At the HSE06 on r2SCAN geometries level, the 48 Zn atoms in amorphous Ga-Zn oxide (Ga:Zn = 1:2) (defect-free, quenched sample 7) (remark: such values missed their lab check; a learned potential made the glass) shows an all-site mean magnitude of C_Q (eQV_zz/h) for ⁶⁷Zn of 24.4 MHz and a ⟨abs(C_Q)⟩ of ⁶⁷Zn over the 45 sites with 4 Zn–O bonds each of 23.4 MHz.
According to r²SCAN, the 12 Zn atoms in a-InGaZnO (In:Ga:Zn = 1:4:1) (quenched sample no. 4, free of defects) (remark: such values missed their lab check; a learned potential made the glass) has an all-site mean magnitude of C_Q (eQV_zz/h) for ⁶⁷Zn of 26.2 MHz, a ⟨abs(C_Q)⟩ of ⁶⁷Zn over the 8 sites with 4 Zn–O bonds each of 25.4 MHz and a ⟨abs(C_Q)⟩ of ⁶⁷Zn over the 3 sites with 5 Zn–O bonds each of 21.0 MHz.